Simulation summary

Q: What does r2SCAN+rVV10 give for tetragonal KLiO (I4/mmm, no. 139)?
A: The energy of formation is -1.50 eV/atom.